Computed values

formula	case	functional	remark	ground-state partial charge on As from Bader analysis [e]	q_Bader(As) with the core hole (hole charge included) [e]	initial-state As 3d5/2 CLS range over like atoms (max − min) [eV]
bare GaAs(110)	surface As atom (bonded to 3 Ga, and to Ga of the adsorbate; 0.2 Å below the adsorbate-free surface's top heavy atom; one of 2 alike) beside reacted GaEt3 (split into C4H10Ga (on As) and C2H5 (on Ga)), coverage 0.74 per nm²	r2SCAN on r2SCAN+rVV10 geometries	other products may be lower	-0.77	-0.79	0.09